First-principles data

Formula & Symmetry & Functional & Density of states within about 0.4 eV of the Fermi level [states/eV per atom] \\
\hline
Ge$_5$C & P2$_1$ & DFT-HSE06 & 0.144 \\
fcc Zr & - & DFT-PBEsol & 1.417 \\